## α-Al2O3 (R-3c), N on O's site next to N on O's site, charge +1, spin 1/2, about C1 symmetry, nucleus: Al with 5 O at 1.84 to 1.99 Å and 1 N at 1.93 Å, 1.93 Å from the atom with the most spin
hybrid DFT (HSE06) results
remark: the sign means little, as η is near 1
quadrupole coupling eQVzz/h of ²⁷Al: -4.77 MHz
field-gradient asymmetry η: 0.94